{"compound": "Al8Fe4Mn", "space_group": "I4/mmm, No. 139", "method": "DFT-r2SCAN", "cell volume per atom [Å3/atom]": 14}
{"compound": "Tl2PbSnS4", "space_group": "P21212", "method": "r²SCAN+rVV10", "cell volume per atom [Å3/atom]": 27}